Calculated properties

crystal & symmetry & case & functional & calculated smallest direct gap [eV] \\
\hline
monoclinic Ag1 Au1 S1 & No. 11 & (100) in-plane biaxial strain of -1% & rVV10 & 0.555 \\